Computed values

According to r²SCAN molecular dynamics, one impact of a neutral 25 eV Kr atom on surface obtained by adding 10.2 Cl atoms per nm² to pristine Si(100) with tilted dimers in p(2×2) order (normal incidence, aimed 0.1 Å from the highest Si atom, on a line passing 1.85 Å from an Cl 1.0 Å above the top and 0.10 Å from an Si at the top, slab at 0 K) (remark: not checked against measurements; one trajectory, not a mean) has a rotational and vibrational kinetic energy of the SiCl2 ejected from the front (as it comes clear) of 0.18 eV.
At the rev-vdW-DF2//r²SCAN+rVV10 level, the reaction O-Sb(OEt)2* + Se(SiMe3)2 → O-Sb(OEt)(Se(SiMe3))* + SiMe3(OEt) (ligand swap with a co-reactant; following O-H* + Sb(OEt)3 → O-Sb(OEt)2* + EtOH; the grafted Sb is bonded to one O of the surface) on alpha-cristobalite SiO2 (101) surface, single silanol coverage 4.9 /nm² (1.63 nm² slab cell) (remark: not checked against measurements; includes a rearrangement after desorption) shows a ΔE‡_overall, largest rise from any state to a subsequent one, desorption step included of 0.91 eV.
At the LAK with a full core hole on r²SCAN geometries level, an O atom (neighbours Ga at 1.85 Å (which has 4 O), Zn at 1.94 Å (4 O), Zn at 2.09 Å (4 O), Zn at 2.14 Å (2 O); 2.93 Å from the defect) at an O vacancy (charge 0; the missing O was bonded to 1 Ga and 2 Zn; nearest metals Zn at 1.3 Å, Ga at 1.8 Å, Zn at 2.8 Å, Ga at 3.0 Å and Zn at 3.1 Å) in amorphous oxide of Ga and Zn in the atomic ratio 2:1 (1 eV broadening, energies calibrated against the measured ZnO peak) (remark: such values missed their lab check; a learned potential made the glass; includes a lasting rearrangement of the glass) shows an oxygen K-edge XAS onset (0.25 Mb cross-section threshold) of 531.80 eV, an intensity-weighted mean energy of the O K-edge absorption (528–548 eV) of 538.21 eV, a 1st peak energy in O K-XANES (of 2 peaks) of 535.0 eV and a hν at the 2nd of 2 O K-edge absorption maxima of 543.9 eV.
At the B3LYP-D4/C-PCM level, the first intermediate in the aqueous cleavage of the Si-O bond of Si(OH)3-OGe(OH)3 (a cluster model of SiGe's oxide) by H3PO4 with H3O⁺ (3 further explicit waters, etchant at 1 mol/L, its parts already together, associative path; at this point: adduct) shows a distance between the central Si and the leaving O of 1.661 Å.
At the DD-r²SCAN + one-dimensional multiphonon theory with HSE06 coupling level, a vacancy of O next to a vacancy of O in monoclinic HfO2 in P21/c (on the O site with 4 Hf neighbours at a mean 2.20 Å and the O site with 4 Hf neighbours at a mean 2.20 Å, net spin 0 μB at charge -2 and 1 μB at charge -3) (remark: the spin is unsure; a lower electronic state was found; such values missed their lab check badly, and real capture can be far faster) shows an electron-capture cross section of the -2 charge state at 300 K, direct multiphonon process of 1.2e-17 cm².
According to B3LYP-D4/C-PCM with no outer waters, the uncharged aqueous species [Cu(C6H5O)(H2O)] (linear, singlet, ligand bound by 1 phenolic O; ligand, in any protonation state: phenolate) has a bond length Cu–O(phenolic) of 1.848 Å and a bond length R(Cu–OH₂) of 1.922 Å.
According to harmonic transition-state theory on r²SCAN+rVV10//rev-vdW-DF2, the surface step Rh(acac)(CO)2* → Rh(CO)2* + acac* on the rhodium (211) surface predosed with 5.6 Al per nm² (1.78 nm² cell, acac: acetylacetonate) (remark: the same calculation in rev-vdW-DF2 missed its lab check on clean surfaces' barriers; the barrier may be too high, as the path starts above the reactants' lowest state; the slab's lower magnetic state isn't used; may be too fast, as any rise to the separated fragments isn't counted; further bonds break past the saddle) has a log₁₀ of the surface reaction probability per collision from the gas phase at 300 °C of 0.0.
According to PBEsol, the solute Ge on the (111) surface of Cu in Fm-3m (unreconstructed, with the B step (close-packed, with a triangular microfacet), on the vicinal (332) surface with terraces 11.7 Å wide, one Ge per 7.6 Å of step, with Ge as an adatom on the terrace, in an fcc hollow) has a height relative to the unrelaxed terrace of 1.77 Å and a closest Ge-Cu contact of 2.37 Å.
According to r²SCAN on HSE06 geometries, Mn replacing Ga paired with Mg replacing Ga in gallium(III) nitride (charge +1, spin 1, about Cs symmetry, nucleus: Mn with 4 N at 1.76 to 1.82 Å, part of the defect and with the most spin) has a spin density integrated over the atom's Voronoi cell of 1.955 electrons.
According to r²SCAN+rVV10, wurtzite ZnO co-doped with Na (16.7% of cation sites) and Y (16.7% of cation sites) (stress-free, Zn32Na8Y8O48 SQS supercell, one configuration) (remark: not checked against measurements; functionals disagree widely) has an electromechanical coupling coefficient k_t² of 14.4 %.
At the r2SCAN level, H at an interstitial site paired with Sr replacing Hf in HZO in Pc (alloy with ordered site occupancies, energetically preferred defect structure taken separately for each charge) (remark: not checked against measurements) shows an E(-1/-3) - E_VBM of 3.22 eV, a pressure dependence of the (-1/-3) level above E_V, d(E_T − E_V)/dP of 8 meV/GPa and a d[E_C − ε(-1/-3)]/dP of 5 meV/GPa.
At the r²SCAN on HSE06 geometries level, a N vacancy paired with Ga replacing Al in aluminum nitride (charge 0, spin 1/2, about C1 symmetry, nucleus: N with 3 Al at 1.86 to 1.88 Å and 1 Ga at 1.97 Å, 1.97 Å from the atom with the most spin) (remark: in a test radical the isotropic part was over 25% off the all-electron value) shows an a_iso(¹⁴N) of 20.1 MHz and a ¹⁴N anisotropic hyperfine constant b (A∥ = a + 2b) of 2.46 MHz.
At the ωB97M-V/C-PCM//B3LYP-D4 level, the breaking of the Si-N bond in a cluster model of SiCN, Si(CH2SiH3)(OH)2-NHSiH3, by H3PO4 with H3O⁺ participation in the aqueous phase (explicit solvation by 3 extra waters, 1 molar etchant in preassociated form, associative channel) (remark: this method missed its lab check; the change with temperature is unreliable; ωB97M-V's Si-N barriers are far below those from measured etch rates) shows a common logarithm of the transition-state theory (TST) rate per bond per second with 1 molar pre-associated etchant at 80 °C of 3.4 and a common logarithm of the transition-state theory (TST) rate per bond per second with 1 molar pre-associated etchant at 160 °C of 2.9.
According to harmonic transition-state theory on r²SCAN+rVV10//rev-vdW-DF2, the reaction N2H4* → 2 NH2* on Ir(111) precovered with 1.2 (EtCp) per nm² (1.61 nm² cell) (remark: the same calculation in rev-vdW-DF2 missed its lab check on clean surfaces' barriers) has a decadic logarithm of the forward rate coefficient in s⁻¹ at 200 °C of 8.5, a decadic logarithm of the forward rate coefficient in s⁻¹ at 300 °C of 9.1, a decadic logarithm of the forward rate coefficient in s⁻¹ at 400 °C of 9.6 and a log10 of the site-normalized backward rate constant in s⁻¹ at unit coverages, 300 °C of -0.6.
According to r2SCAN, Hf replacing La paired with Hf replacing La in hexagonal lanthana in P-3m1 (charge 0, on the O site with 4 La at 2.37 to 2.45 Å, atom: Hf with 6 O at 2.10 to 2.16 Å, part of the defect) has a ground-state Bader charge of Hf of 2.58 e.
At the LAK on r²SCAN geometries level, a Zn atom (bonded to 4 O; to 3 O without the defect; 3.94 Å from the defect) at two interstitial H from a split H2 (charge 0; as one H on metal and a hydroxyl; the metals nearest to either H are Zn at 1.7 Å, Zn at 1.7 Å, Zn at 2.3 Å, Zn at 2.4 Å and Zn at 2.6 Å) in amorphous In-Zn oxide (In:Zn = 1:5) (remark: such values missed their lab check; a learned potential made the glass) shows a ⁶⁷Zn quadrupole coupling constant (C_Q) of 32.5 MHz.